DFT results

formula & case & theory & remark & ¹¹⁵In isotropic hyperfine coupling constant [MHz] & ¹¹⁵In hyperfine coupling tensor principal component (smallest in magnitude) [MHz] & ¹¹⁵In hyperfine coupling tensor principal component (intermediate in magnitude) [MHz] & ¹¹⁵In hyperfine interaction along the principal axis of strongest coupling [MHz] \\
\hline
amorphous InGaZnO4 of low density (5.24 g/cm³) & In atom (neighbours O at 2.13, 2.15, 2.17, 2.18, 2.22 and 2.45 Å; nearest metal In at 3.22 Å; 4.48 Å from the defect) at an O vacancy (charge +1; the missing O was bonded to 2 In and 1 Zn; nearest metals In at 2.0 Å, In at 2.0 Å, Zn at 2.2 Å, Zn at 3.1 Å and Ga at 3.1 Å) & HSE06 on r2SCAN geometries & not checked against measurements; a learned potential made the glass; this method's Ga and In couplings were 30 to 70% too small in two measured radicals; the isotropic part lacks core polarization; this form is never the stable one in HSE06 & 82.2 & 80.4 & 80.9 & 85.3 \\